compound  symmetry  method  remark  energy of mixing ΔE_mix (reference states: NbMn and NbFe, both in space group Pm-3m) [meV atom⁻¹]
Nb8Mn3Fe5  Pm-3m  SCAN  doubtful: it includes the strain energy of another functional's geometry  13.28